Within r2SCAN+rVV10, Br-adsorbed Mo(100) (θ = 15.2 Br/nm², initially adsorbate-free surface) (cell area 0.79 nm²) (remark: a rebuilt layer, which a real surface needn't reach; r2SCAN+rVV10's magnetism here may be an artefact) is found to have a Q_Bader (mean) of added Br bound to 1 Mo of -0.42 e and a ⟨d(Br–Mo)⟩ for added Br bonded to 1 Mo of 2.415 Å.

adatom–rest-atom Si(111)(2×2) dosed from the pristine state to 7.8 adsorbed HBr per nm² (cell area 1.53 nm²) was studied in r2SCAN+rVV10 (remark: a rebuilt layer, which a real surface needn't reach), where its Q_Bader (mean) of added H bound to 1 Si equals -0.65 e and its ⟨d(H–Si)⟩ for added H bonded to 1 Si equals 1.484 Å.

Within r2SCAN+rVV10, initially unpassivated GaAs(110) with oxygen adsorbed to an areal density of 2.2 atoms/nm² (cell area 1.35 nm²) (remark: a rebuilt layer, which a real surface needn't reach) is found to have a mean Bader charge (added O bonded to 1 As and 1 Ga, with at least one of those over 0.6 Å above it) of -1.23 e, a mean O-Ga bond length (added O bonded to 1 As and 1 Ga, with at least one of those over 0.6 Å above it) of 1.865 Å and a mean O-As bond length (added O bonded to 1 As and 1 Ga, with at least one of those over 0.6 Å above it) of 1.710 Å.

hydroxylated α-Al2O3(1-102), with 4.1 terminal OH and 4.1 bridging OH per nm², after adsorbing 1.6 HF per nm² (cell area 1.22 nm²) was studied in r2SCAN+rVV10 (remark: the starting surface has a lower form), where its Q_Bader (mean) of added H bound to 1 O equals 0.66 e and its ⟨d(H–O)⟩ for added H bonded to 1 O equals 1.006 Å.

Within r2SCAN+rVV10, AlN(0001) (0.75 ML OH and 0.25 ML H2O filling the Al top sites) + 6.0 HF adsorbed per nm² (cell area 1.00 nm²) (remark: a rebuilt layer, which a real surface needn't reach; the polar slab has an unscreened field; the starting surface has a lower form) is found to have a Q_Bader (mean) of added F bound to 1 Al of -0.89 e and a ⟨d(F–Al)⟩ for added F bonded to 1 Al of 1.694 Å.

initially bare amorphous HfO2, after adsorbing 5.0 HBr per nm² (1.20 nm² cell) was studied in r2SCAN+rVV10 (remark: a rebuilt layer, which a real surface needn't reach; one patch of a glass that a learned potential made), where its Q_Bader (mean) of added Br bound to 2 Hf equals -0.65 e and its ⟨d(Br–Hf)⟩ for added Br bonded to 2 Hf equals 2.788 Å.

Within r2SCAN+rVV10, initially bare Rh(111), after adsorbing 1.3 N per nm² (0.75 nm² cell) (remark: its electronic state is in doubt; r2SCAN+rVV10's magnetism here may be an artefact) is found to have a mean Bader charge (added N bonded to 3 Rh, in an hcp hollow) of -0.72 e and a mean N-Rh bond length (added N bonded to 3 Rh, in an hcp hollow) of 1.886 Å.

Within r2SCAN+rVV10, initially bare Nb(110), after adsorbing 3.3 N per nm² (0.92 nm² cell) is found to have a Q_Bader (mean) of added N bound to 5 Nb of -1.64 e and a ⟨d(N–Nb)⟩ for added N bonded to 5 Nb of 2.187 Å.

β-phase Si3N4(0001) with 6.0 OH and 6.0 NH per nm² and 4.0 HCl per nm² adsorbed on it (cell area 1.50 nm²) was studied in r2SCAN+rVV10 (remark: a rebuilt layer, which a real surface needn't reach; the starting surface has a lower form), where its Q_Bader (mean) of added H bound to 1 N equals 0.47 e and its ⟨d(H–N)⟩ for added H bonded to 1 N equals 1.031 Å.

Within r2SCAN+rVV10, GaN(10-10), with one OH on each top Ga and one H on each top N, after adsorbing 4.1 HF per nm² (0.99 nm² cell) (remark: a rebuilt layer, which a real surface needn't reach) is found to have a Q_Bader (mean) of added F bound to 1 Ga of -0.78 e and a ⟨d(F–Ga)⟩ for added F bonded to 1 Ga of 1.832 Å.